Task: estimate the RPBE//rev-vdW-DF2 result for COOH(a) → CO(a) + OH(a) on the ruthenium (0001) surface (remark: not checked against measurements).
Answer: ΔE_rxn (species adsorbed separately) -0.79 eV

Q: What does RPBE//rev-vdW-DF2 give for the reaction acac* → CH3C(O)CHC(CH2)O* + H* on Sc/Si-terminated ScSi(010) (axes c < a < b) (acac: acetylacetonate) (remark: not checked against measurements; the program warned about an electronic state)?
A: The ΔE_rxn (species adsorbed separately) is -0.55 eV.

Task: estimate the rev-vdW-DF2//r2SCAN+rVV10 result for the reaction Hf(NMe2)4 → Hf(NMe2)3* + NMe2* (Hf(NMe2)4 = tetrakis(dimethylamido)hafnium) at a full inhibitor layer of pyridine (bound by pyridine → C5H4N* + ½ H2; 4.6 per nm²) on bare Mo(110) slab (1.54 nm² supercell) (remark: not checked against measurements).
Answer: final-state energy with products adsorbed, relative to reactants at infinite separation 1.22 eV

Task: estimate the rev-vdW-DF2//r2SCAN+rVV10 result for the reaction Ge-H* + BuSH → Ge-SBu* + H2 (BuSH = butanethiol) on Ge(100)-(2×1), with one H on each dimer atom (1.28 nm² cell) (remark: not checked against measurements).
Answer: final-state energy with products adsorbed, relative to reactants at infinite separation -0.77 eV, reaction energy including product desorption, relative to the separated reactants -0.72 eV and reaction energy for desorption of the gaseous product 0.05 eV

Task: estimate the optB88-vdW//r2SCAN+rVV10 result for the reaction Mo(CO)6 → Mo(CO)5* + CO on 4H-SiC(0001) with each outermost Si atom capped by a single OH (0.98 nm² supercell) (remark: not checked against measurements; on the hexagonally stacked one of this polytype's two terraces).
Answer: final-state energy with products adsorbed, relative to reactants at infinite separation 0.38 eV, reaction energy including product desorption, relative to the separated reactants 0.60 eV and reaction energy for desorption of the gaseous product 0.21 eV

Task: estimate the optB88-vdW//rev-vdW-DF2 result for CH3CH(CH3)CH3(ads) → CH3CH(CH2)CH3(ads) + H(ads) on RhAl(110) with mixed Al/Rh termination (remark: not checked against measurements).
Answer: ΔE_rxn (species adsorbed separately) 0.50 eV

Q: What does optB88-vdW//rev-vdW-DF2 give for SiF2N(CH3)2_ads → SiFN(CH3)2_ads + F_ads on silicon-terminated TiSi2(111) with the C54 structure (remark: not checked against measurements)?
A: The ΔE_rxn (species adsorbed separately) is 0.84 eV.

Q: What does optB88-vdW//rev-vdW-DF2 give for the reaction Sc(CH3)Br2* + H* → ScBr2* + CH4* on the Al/Sc-terminated Al3Sc(111) surface (remark: this method puts whole depositions too far uphill)?
A: The ΔE_rxn (species adsorbed separately) is 0.12 eV.

Task: estimate the rev-vdW-DF2//r2SCAN+rVV10 result for the reaction [C4H12NSi]* + Mo(cht)(CO)3 → [C4H12NSi]Mo(cht)(CO)2* + CO (Mo(cht)(CO)3 = tricarbonyl(cycloheptatriene)molybdenum) at a full inhibitor layer of bis(dimethylamino)dimethylsilane (bound by SiMe2(NMe2)2 + H* → SiC4H12N* + C2H7N; 1.8 per nm²), less one molecule per cell, on amorphous Al2O3 film surface with an areal OH density of 7.2/nm² (1.11 nm² supercell) (remark: not checked against measurements; one patch of a glass that a learned potential made; the slab has a lower form).
Answer: reaction energy including product desorption, relative to the separated reactants 0.75 eV

Task: estimate the rev-vdW-DF2 result for the reaction Ta(NH3)Cp(CO)2* → TaCp(CO)2* + NH3* on N-terminated ε-TaN(10-11) (remark: this method puts whole depositions too far uphill; a bond is so stretched that an adsorbate may be little more than its pieces; a pose with a barely broken bond is lower).
Answer: ΔE_rxn (species adsorbed separately) -0.92 eV

Task: estimate the rev-vdW-DF2//r2SCAN+rVV10 result for the reaction O-H* + Ru(tmm)(CO)3 → O-Ru(CO)3(tmm·H)* (Ru(tmm)(CO)3 = tricarbonyl(trimethylenemethane)ruthenium) at a full inhibitor layer of trimethoxy(propyl)silane (bound by Si(nPr)(OMe)3 + H* → SiC5H13O2* + CH4O; 2.5 per nm²), less one molecule per cell, on amorphous HfO2 with 6.7 OH per nm² (1.19 nm² cell) (remark: not checked against measurements; one patch of a glass that a learned potential made; other bonds change too).
Answer: final-state energy with products adsorbed, relative to reactants at infinite separation -0.69 eV

Q: What does r2SCAN+rVV10 give for the reaction Ru(CO)3(dmbd·H)* + H2 → RuH(CO)3(dmbd·H)* + H* (with that H on an atom that held the fragment) on amorphous Ta2O5 with 4.7 OH per nm², carrying the product of O-H* + Ru(dmbd)(CO)3 → O-Ru(CO)3(dmbd·H)* (1.27 nm² cell) (remark: not checked against measurements; a product has no bond to the surface, and might desorb; one patch of a glass that a learned potential made; other bonds change too; the precursor's own reaction is doubtful; the slab has a lower form)?
A: The final-state energy with products adsorbed, relative to reactants at infinite separation is -0.10 eV.

Q: What does optB88-vdW//r2SCAN+rVV10 give for the reaction OctSH → C8H17S* + H* (by S-H scission, on the surface's metal atoms; OctSH = 1-octanethiol) on pristine TiN(100) (1.78 nm² supercell) (remark: not checked against measurements)?
A: The ΔEr for forming the adsorbed products from the non-interacting reactants, with the surface annealed is -1.85 eV.

Task: estimate the PBE0-D3(BJ) on r2SCAN+rVV10 geometries result for the reaction Nb-O + H2O → Nb-OH + H-O of one molecule with one Nb-O bond in Nb2O5 in the amorphous state (lowest value found among bonds of this type) (remark: the same calculation in r2SCAN+rVV10 missed its lab check on reaction energies; a learned potential made the glass; the search is unsure in glasses with a metal; the attacked bond doesn't fully break).
Answer: ΔrE relative to the infinitely separated molecule and glass, negative if exoergic -1.32 eV

Q: What does rev-vdW-DF2 give for Al(CH3)3Cl(ads) → Al(CH3)3(ads) + Cl(ads) on CoAl(110) with mixed Al/Co termination (remark: this method puts whole depositions too far uphill)?
A: The ΔE_rxn (species adsorbed separately) is -0.69 eV.

Task: estimate the optB88-vdW//rev-vdW-DF2 result for the step TiF2* + H* → TiF* + HF* on the Al-terminated γ-TiAl(110) surface (remark: this method puts whole depositions too far uphill).
Answer: ΔE_rxn (species adsorbed separately) 2.70 eV

Q: What does rev-vdW-DF2 on r2SCAN+rVV10 geometries give for the reaction Si-OH + NH3 → Si-NH2 + H2O of one molecule with one Si-OH bond in amorphous SiO2 (OH/Si = 1/6, modeled as Si36O75H6) (at one 1.61 Å bond selected for a low transition-state energy, attacked Si coordinated by 4 O, leaving O by 1 H and 1 Si, Si–O–H angle 125°) (remark: the same calculation in r2SCAN+rVV10 missed its lab check on reaction energies; the glass is a bond-switching model)?
A: The ΔE_rxn (vs. free molecule + empty glass, by-product removed to the gas phase, negative = favourable) is 0.55 eV.

Q: What does rev-vdW-DF2 give for CH3CHCH* → CH3CCH* + H* on the Si-terminated TaSi2(10-12) surface (remark: not checked against measurements)?
A: The ΔE_rxn (species adsorbed separately) is -0.05 eV.

Q: What does r2SCAN+rVV10//rev-vdW-DF2 give for the reaction Ru(acac)2* → Ru(acac)* + acac* on Ru/Si-terminated CsCl-type RuSi(110) (acac: acetylacetonate) (remark: this method puts whole depositions too far uphill)?
A: The ΔE_rxn (species adsorbed separately) is 0.51 eV.

Q: What does RPBE//r2SCAN+rVV10 give for the reaction SiMe3(NMe2) → SiMe3* + NMe2* (dissociative adsorption) on uncovered Au(111) surface (1.16 nm² surface cell) (remark: not checked against measurements; a structure isn't fully relaxed)?
A: The reaction energy ΔE, separated reactants → product is 2.29 eV.

Q: What does ωB97M-V//r2SCAN+rVV10 give for the reaction [C5H7O2]* + Mo(CO)6 → [C5H7O2]Mo(CO)5* + CO at a full inhibitor layer of acetylacetone (enol) (bound by Hacac + NH2* → C5H7O2* + NH3; 3.4 per nm²), less one molecule per cell, on NH2/NH-terminated amorphous Si3N4 (4.3 NH2/nm², 4.3 NH/nm²) (1.16 nm² supercell) (remark: not checked against measurements; its edge-sharing tetrahedra may be unusually reactive; one patch of a glass that a learned potential made; the slab has a lower form)?
A: The final-state energy with products adsorbed, relative to reactants at infinite separation is -0.14 eV and the reaction energy including product desorption, relative to the separated reactants is 0.02 eV.

Q: What does ωB97M-V//r2SCAN+rVV10 give for the reaction O-H* + HfCp2Cl2 → O-Hf(C5H5)2Cl* + HCl (HfCp2Cl2 = dichlorobis(cyclopentadienyl)hafnium) on methylated amorphous SiO2 (a model of SiOCH), with 2.8 Si-CH3 and 1.4 OH per nm² (1.45 nm² cell) (remark: not checked against measurements; one patch of a glass that a learned potential made; the slab may have a lower form)?
A: The final-state energy with products adsorbed, relative to reactants at infinite separation is -0.69 eV, the reaction energy including product desorption, relative to the separated reactants is -0.26 eV, the reaction energy between isolated reactants and isolated products, surface annealed is -0.37 eV and the reaction energy for desorption of the gaseous product is 0.43 eV.

Q: What does optB88-vdW//rev-vdW-DF2 give for the surface step CHCHCHCHC* + O* → CHCHCCHC* + OH* on the (0001) face of cobalt (remark: not checked against measurements)?
A: The ΔE_rxn (species adsorbed separately) is 0.43 eV.

Task: estimate the RPBE//rev-vdW-DF2 result for the loss of one H atom from adsorbed N2H4 to the Rh(111) surface, leaving NH2NH* and H*, at a chlorine precoverage of 6.0 atoms per nm² (surface cell area 1.01 nm²) (remark: not checked against measurements).
Answer: ΔE_rxn (species adsorbed separately) 0.34 eV